YScO2 (space group R-3m, rhombohedral) by HISS => volume 15.5 A^3/atom